A surface Ta atom (bonded to 5 N, and to C of the adsorbate; 0.6 Å below the adsorbate-free surface's top heavy atom; one of 2 alike) beside intact adsorbed benzene on clean, distorted cubic TaN(100) surface (coverage 0.65 per nm²) was studied in r2SCAN ΔSCF on r2SCAN+rVV10 geometries (remark: its lab check passed, but had no case like this; the thin slab distorts; the surface is metastable, as it has a lower form; the slab is probably too thin, so it may be 0.4 eV off), where its Ta 4f7/2 BE shift from the substrate signal equals -0.19 eV, its initial-state component of the Ta 4f7/2 binding energy shift with respect to the substrate line equals -0.28 eV and its screening component of the substrate-referenced tantalum 4f7/2 binding-energy shift equals 0.09 eV.